Relaxed structures from a DFT study of the aqueous equilibrium [Fe(C10H12N2O8)(H2O)]⁻ ⇌ [Fe(C10H12N2O8)(OH)]²⁻ + H⁺; ligand, in any protonation state: ethylenediaminetetraacetate

They can include metastable forms and fragments. Learned potentials proposed many of the starting structures.

A dissolved species (10 C, 1 Fe, 13 H, 2 N and 9 O atoms, charge -2, sextet), relaxed in B3LYP-D4 in a continuum of water:
35
pbc="F F F"
Fe 1.166 0.637 0.67
O 1.088 1.254 2.615
C -0.054 1.342 3.208
O -0.213 1.831 4.334
C -1.261 0.842 2.414
N -0.848 -0.131 1.393
C -0.619 -1.471 1.968
C 0.716 -2.094 1.571
O 1.581 -1.311 1.03
O 0.921 -3.29 1.815
C -1.723 -0.164 0.203
C -0.987 -0.737 -0.997
N 0.231 0.046 -1.332
C -0.082 1.318 -2.014
C -0.2 2.51 -1.071
O 0.281 2.361 0.113
O -0.708 3.562 -1.481
C 1.233 -0.764 -2.058
C 0.861 -1.315 -3.45
O 1.729 -2.084 -3.952
O -0.221 -0.98 -3.994
H -1.695 1.723 1.917
H -2.022 0.434 3.099
H -0.606 -1.406 3.066
H -1.434 -2.161 1.701
H -2.623 -0.772 0.398
H -2.061 0.859 -0.004
H -0.676 -1.772 -0.798
H -1.671 -0.766 -1.857
H 0.736 1.566 -2.708
H -1.001 1.243 -2.611
H 2.14 -0.155 -2.18
H 1.507 -1.616 -1.423
O 2.926 1.081 0.175
H 3.591 0.379 0.238

A dissolved species (10 C, 1 Fe, 13 H, 2 N and 9 O atoms, charge -2, sextet), relaxed in B3LYP-D4 in a continuum of water:
35
pbc="F F F"
Fe 0.852 -1.061 0.571
O 0.102 -1.231 2.656
C -1.041 -0.799 3.017
O -1.608 -1.093 4.088
C -1.743 0.113 2.022
N -0.782 0.681 1.075
C 0.03 1.742 1.696
C 1.514 1.688 1.348
O 1.976 0.569 0.918
O 2.215 2.692 1.538
C -1.445 1.141 -0.157
C -0.443 1.294 -1.28
N 0.256 0.024 -1.533
C 1.501 0.229 -2.274
C 2.45 -0.941 -2.057
O 2.236 -1.642 -1.015
O 3.381 -1.134 -2.865
C -0.612 -0.968 -2.188
C -1.286 -1.945 -1.229
O -2.286 -2.572 -1.608
O -0.738 -2.107 -0.078
H -2.466 -0.507 1.472
H -2.314 0.892 2.556
H -0.014 1.648 2.792
H -0.362 2.742 1.45
H -2.216 0.407 -0.428
H -1.963 2.102 0.012
H -0.959 1.645 -2.191
H 0.307 2.055 -1.025
H 1.326 0.385 -3.353
H 2.005 1.126 -1.887
H -1.38 -0.481 -2.81
H -0.01 -1.596 -2.863
O 1.919 -2.492 1.362
H 1.598 -2.606 2.269

A dissolved species (10 C, 1 Fe, 13 H, 2 N and 9 O atoms, charge -2, sextet), relaxed in B3LYP-D4 in a continuum of water:
35
pbc="F F F"
Fe 1.025 0.725 0.58
O -0.505 2.036 0.855
C -1.583 1.688 1.462
O -2.547 2.443 1.652
C -1.626 0.268 2.02
N -0.604 -0.625 1.445
C 0.081 -1.414 2.476
C 1.149 -0.572 3.175
O 1.581 0.451 2.52
O 1.571 -0.909 4.289
C -1.115 -1.417 0.309
C -1.284 -0.542 -0.921
N -0.01 0.097 -1.368
C 0.867 -0.9 -2.018
C 1.834 -1.571 -1.053
O 2.016 -0.987 0.076
O 2.426 -2.604 -1.403
C -0.373 1.198 -2.293
C 0.741 2.045 -2.932
O 1.943 1.916 -2.57
O 0.332 2.852 -3.806
H -1.458 0.369 3.102
H -2.638 -0.147 1.89
H 0.605 -2.255 2
H -0.617 -1.831 3.22
H -2.089 -1.872 0.556
H -0.416 -2.24 0.115
H -2.009 0.257 -0.719
H -1.698 -1.145 -1.745
H 1.497 -0.398 -2.763
H 0.276 -1.668 -2.543
H -0.978 0.787 -3.12
H -1.019 1.896 -1.743
O 2.306 2.004 0.119
H 2.321 2.066 -0.864

A dissolved species (10 C, 1 Fe, 13 H, 2 N and 9 O atoms, charge -2, sextet), relaxed in B3LYP-D4 in a continuum of water:
35
pbc="F F F"
Fe -1.354 -0.293 -0.546
O -1.809 -0.447 1.41
C -1.132 -1.205 2.2
O -1.358 -1.318 3.411
C -0.023 -2.038 1.563
N 0.358 -1.59 0.211
C 0.422 -2.706 -0.741
C -0.978 -3.092 -1.221
O -1.885 -2.183 -1.113
O -1.175 -4.212 -1.71
C 1.559 -0.729 0.215
C 1.235 0.653 0.757
N 0.176 1.331 -0.036
C -0.532 2.367 0.745
C 0.269 3.591 1.236
O 1.467 3.744 0.889
O -0.39 4.38 1.971
C 0.675 1.834 -1.333
C 0.466 0.865 -2.491
O -0.366 -0.096 -2.298
O 1.062 1.057 -3.559
H 0.848 -2.061 2.236
H -0.415 -3.066 1.515
H 0.982 -2.388 -1.633
H 0.933 -3.587 -0.322
H 1.938 -0.661 -0.813
H 2.359 -1.178 0.828
H 0.884 0.587 1.796
H 2.153 1.259 0.765
H -0.978 1.885 1.624
H -1.364 2.745 0.134
H 1.739 2.103 -1.28
H 0.123 2.746 -1.602
O -2.906 0.696 -0.946
H -2.984 1.006 -1.861

A dissolved species with 12 outer waters (10 C, 1 Fe, 37 H, 2 N and 21 O atoms, charge -2, sextet), relaxed in B3LYP-D4 in a continuum of water:
71
pbc="F F F"
Fe 0.305 0.522 1.225
O 0.108 0.654 3.242
C -1.052 0.899 3.72
O -1.229 1.37 4.861
C -2.247 0.645 2.806
N -1.848 -0.136 1.626
C -1.807 -1.586 1.898
C -0.519 -2.246 1.428
O 0.445 -1.478 1.099
O -0.426 -3.49 1.411
C -2.598 0.196 0.395
C -1.796 -0.151 -0.849
N -0.5 0.579 -0.891
C -0.651 2.008 -1.249
C -0.548 2.951 -0.058
O -0.304 2.426 1.087
O -0.67 4.173 -0.236
C 0.523 -0.105 -1.704
C 0.28 -0.235 -3.211
O 1.217 -0.819 -3.838
O -0.769 0.216 -3.727
H -2.61 1.632 2.486
H -3.059 0.165 3.375
H -1.861 -1.765 2.982
H -2.668 -2.102 1.446
H -3.559 -0.344 0.367
H -2.825 1.269 0.414
H -1.576 -1.226 -0.884
H -2.395 0.086 -1.739
H 0.143 2.303 -1.948
H -1.609 2.192 -1.757
H 1.477 0.42 -1.57
H 0.663 -1.118 -1.304
O 2.156 0.802 1.015
H 2.688 0.003 0.784
O -1.501 -0.005 -6.324
H -2.293 -0.562 -6.329
H -1.243 0.068 -5.366
O 1.173 2.829 5.223
H 0.915 3.725 5.489
H 0.33 2.326 5.177
O 2.858 2.798 -0.752
H 2.585 3.598 -0.258
H 2.598 2.058 -0.152
O 0.92 -1.414 -6.47
H 1.073 -1.195 -5.514
H 0.055 -0.983 -6.644
O -2.542 -5.104 2.154
H -3.257 -4.929 1.525
H -1.812 -4.502 1.873
O 1.91 4.904 1.003
H 2.077 4.232 1.708
H 0.976 4.784 0.747
O 2.636 2.923 2.793
H 2.507 2.11 2.253
H 2.078 2.817 3.595
O 0.626 -4.134 -6.597
H 0.71 -3.148 -6.536
H 0.035 -4.375 -5.868
O 2.308 -3.951 0.833
H 1.342 -3.84 0.994
H 2.368 -4.585 0.103
O 3.567 -1.478 0.184
H 3.1 -2.312 0.409
H 3.544 -1.438 -0.801
O -3.742 1.939 5.855
H -4.121 1.098 6.15
H -2.86 1.699 5.485
O 3.578 -1.338 -2.598
H 3.921 -2.149 -3.003
H 2.704 -1.176 -3.043

A dissolved species with 12 outer waters (10 C, 1 Fe, 37 H, 2 N and 21 O atoms, charge -2, sextet), relaxed in B3LYP-D4 in a continuum of water:
71
pbc="F F F"
Fe 0.414 0.105 1.608
O 0.036 0.253 3.586
C -1.18 0.332 3.981
O -1.497 0.723 5.119
C -2.255 -0.031 2.96
N -1.668 -0.777 1.836
C -1.495 -2.21 2.146
C -0.119 -2.757 1.78
O 0.8 -1.878 1.554
O 0.073 -3.976 1.754
C -2.345 -0.557 0.539
C -1.404 -0.84 -0.621
N -0.196 0.028 -0.57
C -0.484 1.419 -0.976
C -0.701 2.367 0.194
O -0.392 1.937 1.362
O -1.13 3.511 -0.027
C 0.956 -0.546 -1.289
C 0.847 -0.717 -2.807
O 1.863 -1.224 -3.36
O -0.207 -0.378 -3.411
H -2.669 0.918 2.591
H -3.073 -0.582 3.45
H -1.6 -2.369 3.23
H -2.27 -2.819 1.656
H -3.235 -1.202 0.449
H -2.693 0.483 0.505
H -1.068 -1.885 -0.606
H -1.942 -0.687 -1.567
H 0.369 1.823 -1.538
H -1.358 1.468 -1.639
H 1.838 0.076 -1.087
H 1.167 -1.536 -0.867
O 2.244 0.603 1.532
H 2.857 -0.124 1.301
O -0.582 2.203 -4.325
H -1.017 2.106 -5.185
H -0.47 1.284 -3.989
O -0.232 6.482 -3.271
H -0.748 5.663 -3.058
H -0.894 7.114 -3.589
O 3.558 -2.728 -1.763
H 3.031 -2.105 -2.319
H 3 -3.538 -1.758
O -4.121 0.755 5.979
H -3.191 0.716 5.653
H -4.338 -0.161 6.205
O -1.524 -2.504 -4.575
H -1.773 -2.293 -5.487
H -1.097 -1.684 -4.231
O 3.504 -1.935 0.904
H 2.574 -2.121 1.151
H 3.55 -2.175 -0.053
O 2.746 2.825 0.041
H 2.064 3.462 0.296
H 2.545 2.017 0.579
O 1.025 -3.687 -4.386
H 1.428 -2.822 -4.149
H 0.078 -3.45 -4.509
O 1.682 -4.815 -1.968
H 1.379 -4.503 -2.857
H 2.007 -5.716 -2.114
O -1.624 4.2 -2.677
H -1.455 3.943 -1.74
H -1.277 3.456 -3.22
O 2.855 1.961 3.826
H 2.659 1.438 3.006
H 3.648 1.55 4.199
O 0.891 2.278 5.854
H 1.522 2.112 5.119
H 0.112 1.726 5.645

A dissolved species with 12 outer waters (10 C, 1 Fe, 37 H, 2 N and 21 O atoms, charge -2, sextet), relaxed in B3LYP-D4 in a continuum of water:
71
pbc="F F F"
Fe -0.377 -0.412 -0.24
O -0.42 -0.967 1.892
C -1.427 -0.723 2.636
O -1.613 -1.227 3.76
C -2.45 0.238 2.058
N -1.836 1.057 1.009
C -0.926 2.071 1.576
C 0.459 2.096 0.948
O 0.741 1.208 0.075
O 1.281 2.956 1.32
C -2.855 1.642 0.117
C -2.236 2.078 -1.191
N -1.593 0.939 -1.868
C -0.612 1.376 -2.865
C 0.431 0.295 -3.074
O 0.532 -0.573 -2.158
O 1.158 0.306 -4.097
C -2.565 -0.01 -2.437
C -2.802 -1.263 -1.602
O -3.712 -2.04 -1.934
O -2.007 -1.49 -0.621
H -3.252 -0.371 1.617
H -2.895 0.85 2.861
H -0.775 1.89 2.65
H -1.356 3.083 1.495
H -3.63 0.883 -0.058
H -3.349 2.502 0.601
H -3.01 2.532 -1.835
H -1.471 2.846 -1.014
H -1.078 1.653 -3.825
H -0.08 2.261 -2.487
H -3.536 0.476 -2.625
H -2.206 -0.373 -3.411
O 0.937 -1.897 -0.071
H 0.885 -2.246 0.83
O 3.404 -0.819 -0.395
H 3.49 -0.597 -1.348
H 2.497 -1.216 -0.295
O -1.335 -2.938 -5.219
H -0.368 -2.81 -5.033
H -1.369 -3.492 -6.012
O 1.965 -0.382 3.225
H 1.187 -0.64 2.687
H 2.532 0.164 2.63
O -1.993 -4.206 -2.84
H -2.659 -3.619 -2.433
H -1.822 -3.796 -3.721
O 1.194 3.744 3.978
H 1.051 2.869 4.412
H 1.188 3.536 3.016
O 0.685 -3.743 -2.016
H 0.748 -3.068 -1.285
H -0.274 -3.885 -2.173
O 3.739 -0.217 -3.14
H 2.849 -0.078 -3.538
H 4.076 -1.018 -3.57
O 3.714 4.582 4.656
H 3.596 5.425 5.118
H 2.796 4.297 4.415
O 0.816 1.235 5.074
H 1.264 0.629 4.425
H 1.286 1.101 5.91
O 0.282 -2.951 4.75
H -0.225 -3.705 5.081
H -0.397 -2.342 4.366
O 1.27 -2.603 -4.465
H 1.136 -2.962 -3.551
H 1.346 -1.635 -4.348
O 3.556 1.138 1.522
H 3.503 0.512 0.756
H 2.914 1.848 1.324

A dissolved species with 12 outer waters (10 C, 1 Fe, 37 H, 2 N and 21 O atoms, charge -2, sextet), relaxed in B3LYP-D4 in a continuum of water:
71
pbc="F F F"
Fe -0.141 -0.06 0.068
O -0.619 -0.497 2.188
C -1.759 -0.232 2.683
O -2.182 -0.702 3.763
C -2.637 0.697 1.868
N -1.82 1.461 0.922
C -1.041 2.513 1.604
C 0.451 2.488 1.309
O 0.905 1.56 0.559
O 1.187 3.353 1.824
C -2.632 1.985 -0.192
C -1.75 2.348 -1.364
N -0.97 1.18 -1.815
C 0.194 1.584 -2.609
C 1.271 0.518 -2.542
O 1.162 -0.337 -1.613
O 2.216 0.542 -3.367
C -1.799 0.189 -2.524
C -2.32 -0.935 -1.636
O -3.28 -1.62 -2.022
O -1.69 -1.156 -0.539
H -3.344 0.066 1.311
H -3.226 1.35 2.534
H -1.144 2.417 2.694
H -1.421 3.515 1.349
H -3.36 1.215 -0.478
H -3.208 2.87 0.128
H -2.368 2.744 -2.188
H -1.043 3.139 -1.078
H -0.067 1.799 -3.659
H 0.625 2.5 -2.18
H -2.646 0.67 -3.038
H -1.198 -0.312 -3.297
O 1.105 -1.526 0.607
H 0.853 -1.815 1.496
O -2.479 -2.854 -4.48
H -2.905 -2.407 -3.723
H -1.544 -2.959 -4.185
O -0.641 -2.618 5.007
H -1.188 -1.938 4.545
H -1.253 -3.347 5.182
O 3.718 -3.171 -2.45
H 4.027 -2.274 -2.181
H 2.893 -3.318 -1.933
O -4.665 -0.038 4.743
H -3.776 -0.277 4.387
H -4.83 -0.684 5.445
O 2.454 -1.978 -4.638
H 2.404 -1.075 -4.26
H 2.967 -2.478 -3.96
O 0.166 5.328 3.458
H 0.365 6.159 3.003
H 0.516 4.627 2.858
O 1.273 -3.494 -1.118
H 1.185 -2.756 -0.435
H 1.111 -4.32 -0.639
O 3.538 -0.492 0.757
H 4.081 -1.151 1.216
H 2.617 -0.898 0.713
O 3.365 1.607 2.591
H 2.751 2.286 2.246
H 3.441 0.936 1.873
O 4.41 -0.537 -1.885
H 4.101 -0.46 -0.951
H 3.685 -0.148 -2.421
O 0.129 -3.167 -3.635
H 0.883 -2.712 -4.075
H 0.43 -3.285 -2.705
O 1.511 -0.004 4.005
H 0.809 -0.194 3.351
H 2.146 0.578 3.534
